Computed values

Task: estimate the r²SCAN+SOC result for BiSb3Te6 (Cm) (remark: The undoped crystal's own electrons and holes change the coefficient by 10 μV/K or more up to 10¹⁸ per cm³ at 300 K, up to 10¹⁹ at 600 K and up to 10²⁰ at 900 K, and the second set's often at heavier doping and lower temperature too. Those values hang on the gap, and on giving electrons and holes the same relaxation time. r2SCAN usually makes a gap too narrow. HSE06 gives these bands a gap of 0.12 eV).
Answer: undoped Seebeck coefficient (third, 300 K) 241 μV/K, undoped Seebeck coefficient (third, 600 K) 211 μV/K and undoped Seebeck coefficient (third, 900 K) 168 μV/K